Simulation summary

compound	symmetry	method	result
KCa2MnCl8	#10	r2SCAN+U+rVV10	nearest neighbours (Mn–Cl) 2.31 Å; nearest neighbours (Ca–Cl) 2.71 Å; nearest neighbours (K–Cl) 2.93 Å
Ba2SrMg2In2	R-3m	DFT-r2SCAN	nearest neighbours (Mg–In) 3.06 Å; nearest neighbours (Sr–Mg) 3.49 Å; nearest neighbours (Ba–In) 3.54 Å
CsCuZrS3	#63	DFT-r2SCAN	nearest neighbours (Cu–S) 2.28 Å; nearest neighbours (Zr–S) 2.60 Å; nearest neighbours (Cs–S) 3.48 Å
Co2PtSe6	#12	r2SCAN+rVV10	nearest neighbours (Co–Se) 2.34 Å; nearest neighbours (Pt–Se) 2.48 Å
NaNiCl4	P-1	r2SCAN+U+rVV10	nearest neighbours (Ni–Cl) 2.24 Å; nearest neighbours (Na–Cl) 2.73 Å
NiAu2	I4/mmm	DFT-r2SCAN	nearest neighbours (Ni–Au) 2.65 Å
CsCrF3	I4/mcm	r2SCAN+U	nearest neighbours (Cr–F) 1.96 Å; nearest neighbours (Cs–F) 3.07 Å
CaLaAl	#166	DFT-r2SCAN	nearest neighbours (Al–Al) 2.68 Å; nearest neighbours (La–Al) 3.14 Å; nearest neighbours (Ca–Al) 3.21 Å
Ti3NiGa2N	Fd-3m	DFT-r2SCAN	nearest neighbours (Ti–N) 2.11 Å; nearest neighbours (Ni–Ga) 2.44 Å
V4W3Mo4	I4/mmm	DFT-r2SCAN	nearest neighbours (V–V) 2.65 Å; nearest neighbours (V–Mo) 2.66 Å; nearest neighbours (V–W) 2.68 Å; nearest neighbours (W–Mo) 2.70 Å
Cs2AgCl2F2	#64	r2SCAN+rVV10	nearest neighbours (Ag–F) 2.11 Å; nearest neighbours (Ag–Cl) 2.46 Å; nearest neighbours (Cs–F) 3.10 Å
SiAsPo3	#148	r2SCAN+rVV10	nearest neighbours (Si–Si) 2.29 Å; nearest neighbours (Si–Po) 2.63 Å; nearest neighbours (As–Po) 2.99 Å
C16H12Br2N2	#9	r2SCAN+rVV10	nearest neighbours (H–N) 1.01 Å; nearest neighbours (C–H) 1.08 Å; nearest neighbours (C–N) 1.32 Å; nearest neighbours (C–C) 1.37 Å; nearest neighbours (C–Br) 1.89 Å
Y2Cu3Al	#194	DFT-r2SCAN	nearest neighbours (Cu–Al) 2.60 Å; nearest neighbours (Y–Cu) 2.96 Å
MgMn2AuN	#123	DFT-r2SCAN	nearest neighbours (Mn–N) 2.01 Å; nearest neighbours (Mg–N) 2.14 Å; nearest neighbours (Mg–Au) 2.84 Å
Mg30CoAlO32	P4/mmm	r2SCAN+U	nearest neighbours (Al–O) 1.96 Å; nearest neighbours (Mg–O) 1.98 Å; nearest neighbours (Co–O) 2.20 Å